First-principles data

When the reaction C4H9S* → C4H8 + S* + H* at a full inhibitor layer of butanethiol (bound by BuSH + F* → C4H9S* + HF; 4.2 per nm²) on fluorine-functionalized amorphous HfO₂ at a coverage of 6.7 F/nm² (1.19 nm² supercell) is calculated with r2SCAN+rVV10 (remark: this method missed its lab check on layers' densities and losses; one patch of a glass that a learned potential made; the slab has a lower form), the reaction barrier is 2.31 eV, the ΔE_rxn (adsorbed products) is 1.21 eV, the reaction energy with products at infinite separation is 1.72 eV and the desorption energy E_des of the gas-phase product is 0.51 eV.
We ran transition-state theory on HSE06-D3(BJ)//r2SCAN+rVV10 on the reaction Mo(C6H6)2 → C12H11Mo* + H* (by C-H scission, and then H2O leaves to the gas, taking the surface's OH with it) on OH-terminated a-MoO₃ (4.1 OH/nm²) as a model for molybdenum native oxide (A = 1.46 nm², P = 10 Pa) (remark: r2SCAN+rVV10 missed its lab check on sticking probabilities; a higher saddle may lie on the way; a lower path may exist; a structure isn't fully relaxed; an upper limit; its electronic state is in doubt; one patch of a glass that a learned potential made; other bonds change too; the path was followed in a higher electronic state) and found that its log10(r_net / s⁻¹) per site at 150 °C, competing reactions neglected is 3.0, its log10(r_net / s⁻¹) per site at 250 °C, competing reactions neglected is 4.1, its log10(r_net / s⁻¹) per site at 350 °C, competing reactions neglected is 4.1 and its log10(r_net / s⁻¹) per site at 450 °C, competing reactions neglected is 4.1.
When tricarbonyl(trimethylenemethane)ruthenium adsorbed on α-cristobalite SiO2(101) with 4.9 OCH3 per nm² (1.63 nm² cell) is calculated with transition-state theory on optB88-vdW//r2SCAN+rVV10 (remark: not checked against measurements), the Arrhenius activation energy of molecular desorption at 250 °C is 0.55 eV, the base-10 logarithm of the rate constant for desorption of the intact molecule in s⁻¹ at 150 °C is 10.3, the base-10 logarithm of the rate constant for desorption of the intact molecule in s⁻¹ at 250 °C is 11.6, the base-10 logarithm of the rate constant for desorption of the intact molecule in s⁻¹ at 350 °C is 12.4 and the base-10 logarithm of the rate constant for desorption of the intact molecule in s⁻¹ at 450 °C is 13.0.
We ran r2SCAN+rVV10 on the reaction C2F3O2* + H2O → CF3COOH + OH* at a full inhibitor layer of CF3COOH (bound by CF3COOH → C2O2F3* + ½ H2; 6.3 per nm²) on clean Ru(0001) (1.57 nm² supercell) and found that its H–O separation at the saddle point for the bond that forms is 1.01 angstrom, its d_TS(O–H) of the bond cleaved in the reaction is 1.80 angstrom, its O-Ru interatomic distance at the TS geometry (shorter of two bonds broken in the reaction) is 2.15 angstrom, its longer of the two scissile O–Ru bond lengths in the TS geometry is 2.23 angstrom, its lower bound on the magnitude of the imaginary vibrational frequency at the transition state is 508 1/cm and its ZPE correction to the transition-state energy, relative to the separated reactants is 0.07 eV.
When the reaction HfCl4 → HfCl3* + Cl* at a full inhibitor layer of ethanol (bound by EtOH → C2H5O* + ½ H2; 4.7 per nm²) on clean Cu(111) (A = 1.48 nm², P = 10 Pa) is calculated with transition-state theory on optB88-vdW//r2SCAN+rVV10 (remark: not checked against measurements; an inhibitor lifts off the surface, over an unknown barrier; from a constrained structure, not a true saddle; includes a rearrangement of the surface; the inhibitors move aside, over an unknown barrier; the top may be a constrained point on the way into the layer; with estimated vibrations), the Arrhenius activation energy of the surface reaction starting from the adsorbed state at 250 °C is 0.46 eV, the log10(k/s⁻¹) from the adsorbed state at 250 °C is 8.6, the lg(k_rev/s⁻¹), T = 250 °C is -11.9 and the log10 of the probability of reaction per gas-surface collision at 250 °C is -4.3.
We ran transition-state theory on r2SCAN+rVV10 on the reaction Ru(tmm)(CO)3 → C7H5O3Ru* + H* (by C-H scission, and then H2O leaves to the gas; Ru(tmm)(CO)3 = tricarbonyl(trimethylenemethane)ruthenium) at a full inhibitor layer of 3-hexyne (bound by hexyne + H* → C6H11*; 2.8 per nm²) on (0001) surface of wurtzite CoO bearing 5.7 bridging OH groups per square nanometre, representing cobalt native oxide (A = 1.40 nm², P = 10 Pa) (remark: not checked against measurements; with estimated vibrations) and found that its k_B T² d ln k_des/dT for the gaseous product at 250 °C is 1.27 eV, its log10(ν_des / s⁻¹) of the gaseous product at 250 °C is 16.8 and its log10 k in s⁻¹ for the product desorption step at 250 °C is 4.5.
When the reaction HfCp(NMe2)3 → C11H22HfN3* + H* (by C-H scission; HfCp(NMe2)3 = (cyclopentadienyl)tris(dimethylamido)hafnium) at a full inhibitor layer of aniline (bound by aniline → C6H6N* + ½ H2; 2.7 per nm²), less one molecule per cell, on clean W(110) (1.48 nm² supercell) is calculated with r2SCAN+rVV10 (remark: not checked against measurements), the reaction energy before product desorption, relative to the separated reactants is -2.22 eV.
When the reaction [C4H9S]* + ZrCp(NMe2)3 → NMe2* + [C4H9S]Zr(C5H5)(NMe2)2 (ZrCp(NMe2)3 = (cyclopentadienyl)tris(dimethylamido)zirconium) at a full inhibitor layer of butanethiol (bound by BuSH → C4H9S* + ½ H2; 5.6 per nm²), less one molecule per cell, on bare TiN(100) (1.78 nm² cell) is calculated with rev-vdW-DF2//r2SCAN+rVV10 (remark: not checked against measurements; from a constrained structure, not a true saddle; the reference layer relaxed to a lower form), the apparent barrier (transition state vs. separated reactants) is 4.37 eV.
When the reaction Al(iBu)3 → Al(iBu)2* + iBu* (Al(iBu)3 = triisobutylaluminium) at a full inhibitor layer of butanethiol (bound by BuSH → C4H9S* + ½ H2; 5.9 per nm²), less one molecule per cell, on clean Mo(110) (A = 1.54 nm², P = 10 Pa) is calculated with transition-state theory on r2SCAN+rVV10 (remark: not checked against measurements; a surface atom is drawn up, over an unknown barrier; from a constrained structure, not a true saddle; the final products' energy is unknown; with estimated vibrations), the log10(r_net / s⁻¹) per site at 150 °C, competing reactions neglected is -66.4, the log10(r_net / s⁻¹) per site at 250 °C, competing reactions neglected is -54.4 and the log10(r_net / s⁻¹) per site at 350 °C, competing reactions neglected is -46.2.
When the reaction Si-H* + HfCp(NMe2)3 → Si-NMe2* + HfH(C5H5)(NMe2)2 (HfCp(NMe2)3 = (cyclopentadienyl)tris(dimethylamido)hafnium) on β-Si₃N₄(0001) slab with coverages of 6.0 nm⁻² for Si-H and 6.0 nm⁻² for NH (1.50 nm² supercell) is calculated with rev-vdW-DF2//r2SCAN+rVV10 (remark: r2SCAN+rVV10 missed its lab check on barriers), the E_a from the adsorbed state is 1.72 eV and the apparent barrier (transition state vs. separated reactants) is 1.05 eV.
When a full inhibitor layer of ethanol (bound by EtOH → C2H5O* + ½ H2) on bare cubic TaN(100), distorted (1.54 nm² cell, 7.8 molecules per nm²) is calculated with rev-vdW-DF2//r2SCAN+rVV10 (remark: r2SCAN+rVV10 missed its lab check on layers' densities and losses; its electronic state is in doubt), the mean ΔE_rxn per molecule is -1.72 eV.
When the reaction [C2H5O]* + Ru(tmm)(CO)3 → [C2H5O]Ru(tmm)(CO)2* + CO (Ru(tmm)(CO)3 = tricarbonyl(trimethylenemethane)ruthenium) at a full inhibitor layer of ethanol (bound by EtOH + OH* → C2H5O* + H2O; 4.5 per nm²) on hydroxylated monoclinic ZrO2(-111), with 4.5 bridging OH per nm² (1.33 nm² cell) is calculated with r2SCAN+rVV10 (remark: not checked against measurements; an unconfirmed saddle), the apparent barrier (transition state vs. separated reactants) is 1.76 eV and the E_a from the adsorbed state is 2.30 eV.